Calculated properties

stannite copper zinc germanium sulfide in I-42m, Co substitutional on Cu, substituted fraction x = 1/10 by r2SCAN+rVV10 → M_tot per cell 2 μB, largest single-site spin moment (m_max) 1.794 μB
PtCu5Zn6 in Immm, (001) slab, 11.5 Å thin film by SG4 → work function Φ 4.46 eV
CaRhSi in P4/nmm, (100) slab, 8.2 Å thin film by DFT-LDA (remark: doubtful: it includes the strain energy of another functional's geometry) → surface energy σ 1.39 J m-2
ordered Mg0.25Cd0.75Te in Pmm2, Ga substitutional on Cd (site 1 of 2), substituted fraction x = 1/12 by HSE06 hybrid DFT → calculated maximum bandgap in the neighbourhood of the Fermi energy 1.267 eV, largest single-site spin moment (m_max) 0.154 μB